{"compound": "monoclinic ordered Mg0.75Zn0.25Se0.75S0.25", "space_group": "Cm", "method": "GGA-PBE", "E_mix (ref. Mg3ZnSe4 and Mg3ZnS4, both Cm) [meV/atom]": 7.522}